Computed values

Formula, Symmetry, Case, Theory, Result
Nb2S3Se, "P-3m1, no. 164", -, PBE+D3(BJ), formation energy -1.08 eV/atom
HfSSe, "P-3m1, no. 164", pressure: 2 GPa, B3PW91, theoretical band gap 1.19 eV